[r²SCAN+rVV10] adsorbed SiF₄ on hydroxylated bixbyite-type Y₂O₃(111), 3.1 bridging OH/nm², coverage 0.52 per nm², intact: shortest bond from adsorbate F to surface Y = 2.40 Å, shortest bond from adsorbate Si to surface O = 1.64 Å, largest change in Si-F bond length on adsorption = 0.155 Å